First-principles data

Q: What does DFT (PBEsol) give for Ga3As2Sb [P3m1]?
A: The shear modulus (Hill average) is 35.55 GPa, the Young's modulus (Hill average) is 89.35 GPa, the elastic constant C11 is 111.9 GPa, the elastic constant C12 is 39.38 GPa, the elastic constant C13 is 30.57 GPa and the elastic constant C33 is 126.3 GPa.

Task: estimate the SevenNet-0 (machine-learned potential) result for Ba₂IrAuN [P4/mmm].
Answer: shear modulus (Hill average) 17.95 GPa, Young's modulus (Hill average) 47.61 GPa, elastic constant C11 55.01 GPa, elastic constant C12 20.33 GPa, elastic constant C13 25.14 GPa and elastic constant C33 236.6 GPa